Within DFT-HSE06, sodium tetrathiovanadate (Na3VS4) (P-421c, no. 114) is found to have a computed smallest valence-to-conduction band separation at the same k-point of 1.99 eV.
Within DFT-HSE06, LiLaTiO4 (P4/nmm) is found to have a computed smallest valence-to-conduction band separation at the same k-point of 4.17 eV.
Within DFT-HSE06, Ba2SrBN3 (P4/mmm, no. 123) is found to have a computed smallest valence-to-conduction band separation at the same k-point of 1.84 eV.
NaLiTiO3 (C2/m, no. 12) was studied in DFT-HSE06, where its computed smallest valence-to-conduction band separation at the same k-point equals 5.10 eV and its calculated density equals 3.47 g/cc.
Within DFT-HSE06, As2SeS (P1) is found to have a computed smallest valence-to-conduction band separation at the same k-point of 1.74 eV.
Within DFT-HSE06, CsInBr4 (Cmc21, no. 36) is found to have a computed smallest valence-to-conduction band separation at the same k-point of 3.26 eV.
PbCdIn2Te4 (C2, no. 5) was studied in DFT-HSE06, where its computed smallest valence-to-conduction band separation at the same k-point equals 1.42 eV.
Within DFT-PBE, BaMgAsH (P63mc, no. 186) is found to have a computed smallest valence-to-conduction band separation at the same k-point of 1.58 eV.
Within r2SCAN+U, Cs2FeTiO4 (I-4, no. 82) is found to have a computed smallest valence-to-conduction band separation at the same k-point of 2.56 eV.
When AlOCl (Pmmn) is measured, the density is 2.6 g/cm³ (powder, X-ray density, X-ray diffraction). Within DFT-HSE06, aluminum oxychloride (AlOCl) (Pmmn, no. 59) is found to have a computed smallest valence-to-conduction band separation at the same k-point of 7.48 eV, a calculated density of 2.60 g/cc and an E_hull (compound itself excluded from the hull) of -4 meV/atom.
Within DFT-HSE06, Ba2IrTaSe6 (P-3m1) is found to have a computed smallest valence-to-conduction band separation at the same k-point of 1.11 eV.
Sr3BiO3Br3 (P31m, no. 157) was studied in HSEsol, where its computed smallest valence-to-conduction band separation at the same k-point equals 4.48 eV and its calculated density equals 4.37 g/cc.
Within DFT-HSE06, ordered AgIn0.5Al0.5Se2 (I-4, no. 82) is found to have a computed smallest valence-to-conduction band separation at the same k-point of 1.61 eV.
Zn4MnSe5 (Cm, no. 8) was studied in DFT-HSE06, where its computed smallest valence-to-conduction band separation at the same k-point equals 2.53 eV.
Within r2SCAN+U, iron(II) oxide (FeO) (Cmcm, no. 63) is found to have a computed smallest valence-to-conduction band separation at the same k-point of 1.41 eV.
Li2Ba2TeO6 (R-3m) was studied in DFT-HSE06, where its computed smallest valence-to-conduction band separation at the same k-point equals 4.75 eV and its calculated density equals 5.71 g/cc.
Within DFT-HSE06, Mn2SnS4 (Cmmm) is found to have a computed smallest valence-to-conduction band separation at the same k-point of 1.86 eV.
Within HSEsol, RbBeAuS2 (Fmmm, no. 69) is found to have a computed smallest valence-to-conduction band separation at the same k-point of 3.31 eV, a computed E_g (with SOC) of 2.69 eV, a calculated density of 5.06 g/cc and an E_hull (compound itself excluded from the hull) of 45 meV/atom.
loellingite iron diarsenide was studied in DFT-HSE06, where its computed smallest valence-to-conduction band separation at the same k-point equals 1.66 eV.
Within r2SCAN+U, RbCuFeF7 (C2, no. 5) is found to have a computed smallest valence-to-conduction band separation at the same k-point of 1.62 eV.
Al4CO4 (I-4) was studied in DFT-HSE06, where its computed smallest valence-to-conduction band separation at the same k-point equals 4.94 eV.
Li3CrH2O2 (I4/mmm, no. 139) was studied in PBE0, where its computed smallest valence-to-conduction band separation at the same k-point equals 5.03 eV and its calculated density equals 2.86 g/cc.
Within r2SCAN+U, FeTiReO7 (R3) is found to have a computed smallest valence-to-conduction band separation at the same k-point of 2.55 eV.
Within DFT-HSE06, Cs2CdTiTe4 (I-42m, no. 121) is found to have a computed smallest valence-to-conduction band separation at the same k-point of 2.32 eV.